Calculated properties

With r2SCAN+rVV10, we obtain for KSmO2 (R-3m) (remark: 4f moments left out) a magnetic moment per atom of 0.00 μ_B/atom.
Calculations on RbTiF5 (Imma, #74) with DD-r2SCANH with spin-orbit coupling yield a computed energy band gap of 9.90 eV.
With DFT (r2SCAN), we obtain for the (211) B2 PdCu surface an electron work function of 4.78 eV.
Calculations on CsInTe2 (I4/mcm, #140) (temperature: 300) with r2SCAN+rVV10 yield a phonon thermal conductivity κph in the direction where it is highest, from the Boltzmann equation with r2SCAN at 300 K of 2.08 W/m-K, an isotropic average of the lattice thermal conductivity tensor at 300 K without isotopic disorder (phonon Boltzmann equation, r2SCAN meta-GGA) of 1.30 W/m-K, a four-phonon contribution to the total scattering rate of heat-carrying phonons at 300 K (BTE, r2SCAN) of 11.7 %, a phonon mean-free-path at a normalised accumulated thermal conductivity of 0.5 at 300 K (Peierls–Boltzmann equation, r²SCAN) of 12.2 nm, an a-axis lattice thermal conductivity at 300 K (r2SCAN, phonon BTE) of 0.90 W/m-K and a κph(300 K) parallel to b from the Peierls–Boltzmann equation at the r²SCAN level of 0.90 W/m-K.
Calculations on HgCd2BeTe4 (P-4m2, #115) with r2SCAN+rVV10 yield a magnetic moment per atom of 0.00 μ_B/atom.
Calculations on the (211) c-BP surface with r2SCAN+rVV10 (remark: may be polar) yield an E_surf of 2.67 J/m^2.
With DFT (r2SCAN), we obtain for AgBS2 (I-42d) (remark: without LO-TO splitting) an ω_max(Γ) of 647 cm-1.
With r2SCAN+U, we obtain for Sr2Cu2O5 (Pnma, #62) a computed energy band gap of 1.05 eV.
With hybrid DFT (HSE06), we obtain for BaInH5 (Pna21, #33) a computed energy band gap of 3.32 eV.
With DFT (r2SCAN), we obtain for AcSn3 (Fm-3m) a theoretical density of 7.98 g/cc, a cohesive energy (E_coh) of 3.83 eV atom⁻¹ and a total DOS at the Fermi energy of 0.419 per eV per atom.
Calculations on KNb3O8 (Cmcm, #63) (gap: G0W0) with G₀W₀@r2SCAN yield a computed G0W0 direct quasiparticle gap of 4.79 eV.
With DFT (r2SCAN), we obtain for Zr3O4 (P-4m2, #115) a computed energy band gap of 0.00 eV.
With r2SCAN+rVV10, we obtain for KCaBi (Pnma, #62) a computed energy band gap of 1.48 eV.
With DFT (r2SCAN), we obtain for YTe2Se (Cmcm, #63) an ωp,a of 8.14 eV, a plasma energy along the b direction of 0.42 eV, a c-axis plasma energy ħω_p of 8.11 eV and an average plasma frequency parallel to the layers calculated with r2SCAN of 8.12 eV.
Calculations on Li2Rh (R32) with DFT (r2SCAN) yield a shear modulus of elasticity of 25 GPa and a tensile modulus of 68 GPa.
With DFT (r2SCAN), we obtain for BaYAlTiO6 (Cm) a r2SCAN-calculated ε_inf of 4.74.